Formula	Space group	System	Theory	Remark	Vacuum work function [eV]	lab value
tetragonal Ag2NiSn intermetallic	P4/nmm, tetragonal	(100)-oriented surface, 4.2 Å thick film	WC	-	4.31	-
MnP-type platinum monosilicide	-	(001)-oriented surface, 9.0 Å thick film	PW91	-	4.74	PtSi (Pnma): work function = 5.4 eV (approximate mid-value of reported values)
monoclinic titanium monoaluminide	C2/m, monoclinic	(010)-oriented surface, 10.2 Å thick film	GGA-PBE	-	3.09	-
Zr3CN2	Immm	(010) surface, 4.6 Å film	LDA	-	2.57	-
rhombohedral Si2CGe	R3m, rhombohedral	(11-20)-oriented surface, 8.4 Å thick film	PBE+D3(BJ)	-	4.49	-
TaNb3N4	Imm2	(100) surface, 5.9 Å film	GGA-PBE	-	3.49	-
tetragonal moly disilicide	-	(110)-oriented surface, 6.8 Å thick film	GGA-PBE	-	4.16	MoSi2 (I4/mmm): work function = 4.73 eV
tetragonal Cu2TlS2 (copper thallium sulfide)	I4/mmm, tetragonal	(101)-oriented surface, 3.6 Å thick film	WC	-	5.13	-
orthorhombic PtPdGe2 (platinum palladium germanide)	Pmn21, orthorhombic	(100)-oriented surface, 9.1 Å thick film	GGA-PBEsol	-	4.80	-
trigonal HfZrTiN3 (hafnium zirconium titanium nitride)	P3m1, trigonal	(11-20)-oriented surface, 7.8 Å thick film	r²SCAN	-	3.11	-
TiIrO4	Cmmm	(010) surface, 9.7 Å film	GGA-PBE	-	5.68	-
MoMn	Cmmm	(010) surface, 8.5 Å film	WC	doubtful	4.35	-
hafnium(IV) carbide	-	(110) film, roughly 14 Å in thickness, outermost Hf sites occupied by Ta	GGA-PBE	-	4.42	-
NiSi2	Fm-3m	(111) surface, 18.7 Å film	WC	-	4.56	NiSi2 (Fm-3m): work function = 5.03 eV
cubic strontium disilicide	P4332, cubic	(001)-oriented surface, 8.1 Å thick film	r²SCAN	-	3.58	-
trigonal NbMo2 intermetallic	P-3m1, trigonal	(10-10)-oriented surface, 13.1 Å thick film	GGA-PBE	doubtful: the cells may differ in a second way, such as a distortion that only some of them made, so their differences needn't come from the stated change	4.24	-
NbMoSe4 (niobium molybdenum selenide)	-	sheet	GGA-PBEsol	-	5.55	-
rhombohedral CaNiPI	R3m, rhombohedral	sheet, 3-layer-thick film	LDA	doubtful	5.60	-
Ta2Si	I4/mcm	(101) surface, 3.9 Å film	GGA-PBE	-	3.89	-
trigonal V2N3 (vanadium nitride)	P-3m1, trigonal	(10-10)-oriented surface, 9.6 Å thick film	GGA-PBEsol	-	3.60	-
Ge4TeS3Se4	-	sheet	GGA-PBE	doubtful	5.50	-
layered lithium cobalt dioxide	-	(11-20)-oriented surface, 8.4 Å thick film	optB86b-vdW	-	4.56	LiCoO2 (R-3m): work function = 4.36 eV (p-type)
omega-phase zirconium	-	(0001)-oriented surface, 14.5 Å thick film	AM05	-	2.56	Zr (P63/mmc): work function = 3.9 eV (thermionic emission)
tetragonal thorium digermanide	I41/amd, tetragonal	(110)-oriented surface, 4.3 Å thick film	r²SCAN	-	3.63	-